{"compound": "monoclinic ordered CdGeAs0.5P1.5", "space_group": "C2", "system": "(11-1)-oriented surface, outermost layer P, subsurface CdGe, from the bulk band edges", "method": "HSE06", "VBM depth below vacuum [eV]": 5.38}